r²SCAN+rVV10 run on hydroxylated α-cristobalite SiO2(101) (single silanols, 4.9 OH/nm²), band of the Si-O stretch of O bonded to Hf and Si (mixed with the Hf-O stretch of O bonded to Hf and Si; one mode per cell) at the reacting site after the step O-H* + HfCp2Cl2 → O-Hf(C5H5)2Cl* + HCl, simulation cell of 1.6 nm² (remark: the product may have lower forms) finished: mean bond length ⟨r⟩ of the stretching bonds = 1.603 Å, bond-projected interatomic force constant in Cartesian coordinates = 26.4 eV/Å², proportion of the band due to the named motion = 71 %